{"compound": "hafnium nitride (HfN)", "space_group": "Fm3̄m", "system": "free-standing 0.39 nm thick (111) film, 3-layer slab, Hf-terminated on both sides", "method": "RPBE on rescaled r2SCAN geometries", "remark": "not checked against measurements", "excess energy over the bulk crystal (0 K, surplus atoms referred to Hf metal) [eV/atom]": 0.661, "excess energy per nominal surface area (0 K, surplus atoms referred to Hf metal) [J/m²]": 1.77}
{"compound": "Pt₂Al₃ intermetallic", "space_group": "P3̄m1", "system": "free-standing 0.65 nm diameter [10-10] nanowire, Al₉Pt₆ per period, 15 atoms in total", "method": "PBEsol on rescaled r2SCAN geometries", "remark": "not checked against measurements; partly reconstructed from the ideal cut", "excess energy over the bulk crystal (0 K) [eV/atom]": 1.098, "excess energy per nominal surface area (0 K) [J/m²]": 1.79}
{"compound": "palladium monosilicide (PdSi)", "space_group": "Pnma", "system": "free-standing 1.38 nm thick (010) film, thickness of 8 atomic planes", "method": "RPBE on rescaled r2SCAN geometries", "remark": "not checked against measurements", "excess energy over the bulk crystal (0 K) [eV/atom]": 0.154, "excess energy per nominal surface area (0 K) [J/m²]": 1.13}
{"compound": "niobium (Nb)", "space_group": "Im3̄m", "system": "free-standing 0.46 nm diameter [100] nanowire, 3 atoms per unit cell", "method": "DFT (r2SCAN)", "remark": "not checked against measurements; magnetic here, unlike the bulk, perhaps spuriously", "excess energy over the bulk crystal (0 K) [eV/atom]": 2.553, "excess energy per nominal surface area (0 K) [J/m²]": 2.56}
{"compound": "nickel (Ni)", "space_group": "Fm3̄m", "system": "free-standing 0.48 nm diameter [100] nanowire, 6 atoms per unit cell", "method": "RPBE on rescaled PBEsol geometries", "remark": "not checked against measurements", "excess energy over the bulk crystal (0 K) [eV/atom]": 1.249, "excess energy per nominal surface area (0 K) [J/m²]": 2.19}
{"compound": "TaSi2", "space_group": "P6222", "system": "free-standing 1.75 nm thick (0001) film, 8 atomic layers", "method": "PBEsol on rescaled r2SCAN geometries", "remark": "not checked against measurements", "excess energy over the bulk crystal (0 K) [eV/atom]": 0.267, "excess energy per nominal surface area (0 K) [J/m²]": 2.61}
{"compound": "ruthenium silicide (Ru₂Si)", "space_group": "Pnma", "system": "free-standing 0.61 nm diameter [010] nanowire, Ru₆Si₃ per period, 9 atoms in total", "method": "RPBE on rescaled r2SCAN geometries", "remark": "not checked against measurements", "excess energy over the bulk crystal (0 K) [eV/atom]": 1.263, "excess energy per nominal surface area (0 K) [J/m²]": 2.32}
{"compound": "Cu₂Al₃ intermetallic", "space_group": "P3̄m1", "system": "free-standing 0.78 nm thick (10-10) film, 7-layer slab, Al-terminated on both sides", "method": "RPBE on rescaled r2SCAN geometries", "remark": "not checked against measurements", "excess energy over the bulk crystal (0 K, surplus atoms referred to Al metal) [eV/atom]": 0.277, "excess energy per nominal surface area (0 K, surplus atoms referred to Al metal) [J/m²]": 1.15}
{"compound": "Al₃Ir intermetallic", "space_group": "P6₃/mmc", "system": "free-standing 0.82 nm diameter [0001] nanowire, Al₂₀Ir₇ per period, 27 atoms in total", "method": "DFT (r2SCAN)", "remark": "not checked against measurements; partly reconstructed from the ideal cut", "excess energy over the bulk crystal (0 K, surplus atoms referred to Ir metal) [eV/atom]": 0.760, "excess energy per nominal surface area (0 K, surplus atoms referred to Ir metal) [J/m²]": 1.64}
{"compound": "Ni₂Al₃ intermetallic", "space_group": "P3̄m1", "system": "free-standing 0.42 nm thick (10-10) film, 4-layer slab, Al-terminated on both sides", "method": "DFT (r2SCAN)", "remark": "not checked against measurements", "excess energy over the bulk crystal (0 K, surplus atoms referred to Al metal) [eV/atom]": 0.625, "excess energy per nominal surface area (0 K, surplus atoms referred to Al metal) [J/m²]": 1.54}
{"compound": "trimolybdenum silicide (Mo₃Si)", "space_group": "Pm3̄n", "system": "free-standing 0.87 nm diameter [110] nanowire, Mo₂₁Si₇ per period, 28 atoms in total", "method": "DFT (r2SCAN)", "remark": "not checked against measurements", "excess energy over the bulk crystal (0 K) [eV/atom]": 1.294, "excess energy per nominal surface area (0 K) [J/m²]": 3.08}
{"compound": "zirconium trialuminide (Al₃Zr)", "space_group": "I4/mmm", "system": "free-standing 0.47 nm diameter [100] nanowire, D0₂₃ structure, 4 atoms per repeat unit, composition Al₃Zr", "method": "PBEsol on rescaled r2SCAN geometries", "remark": "not checked against measurements", "excess energy over the bulk crystal (0 K) [eV/atom]": 1.933, "excess energy per nominal surface area (0 K) [J/m²]": 2.12}
{"compound": "Ti", "space_group": "P63/mmc", "system": "free-standing 1.03 nm diameter [2-1-10] nanowire, 14 atoms per repeat", "method": "PBEsol on rescaled r2SCAN geometries", "remark": "not checked against measurements", "excess energy over the bulk crystal (0 K) [eV/atom]": 0.926, "excess energy per nominal surface area (0 K) [J/m²]": 2.25}
{"compound": "purple plague (AuAl₂)", "space_group": "Fm3̄m", "system": "free-standing 1.17 nm diameter [100] nanowire, Al₂₄Au₁₂ per period, 36 atoms in total", "method": "PBEsol on rescaled r2SCAN geometries", "remark": "not checked against measurements; partly reconstructed from the ideal cut", "excess energy over the bulk crystal (0 K) [eV/atom]": 0.570, "excess energy per nominal surface area (0 K) [J/m²]": 1.49}
{"compound": "platinum dialuminide (PtAl₂)", "space_group": "Fm3̄m", "system": "free-standing 2.29 nm thick (110) film, thickness of 11 atomic planes", "method": "DFT (r2SCAN)", "remark": "not checked against measurements", "excess energy over the bulk crystal (0 K) [eV/atom]": 0.139, "excess energy per nominal surface area (0 K) [J/m²]": 1.49}
{"compound": "tantalum nitride (TaN)", "space_group": "Fm3̄m", "system": "free-standing 0.88 nm thick (100) film, thickness of 4 atomic planes", "method": "PBEsol on rescaled r2SCAN geometries", "remark": "not checked against measurements", "excess energy over the bulk crystal (0 K) [eV/atom]": 0.175, "excess energy per nominal surface area (0 K) [J/m²]": 1.17}